Compound	Space group	Case	Functional	γ_surf [J/m2]
Al8 Mo2 W1	C2/m	(100) facet, 13.5 Å thick layer	MACE-MPA-0 (machine-learned potential)	2.14